First-principles data

Within DFT-r2SCAN, La15GdO24 in No. 5 (absolute temperature 300 K) is found to have a frequency below which heat is carried in 100 nm grains (50%) of 57 cm-1 and a frequency below which heat is carried in 100 nm grains (90%) of 129 cm-1.
Within r²SCAN+rVV10, In2Te2S in Imm2 (at 300 K) is found to have a lattice thermal conductivity within one 100 nm grain (a) of 3.0 W/(m K), a lattice thermal conductivity within one 100 nm grain (b) of 1.8 W/(m K) and a lattice thermal conductivity within one 100 nm grain (c) of 1.1 W/(m K).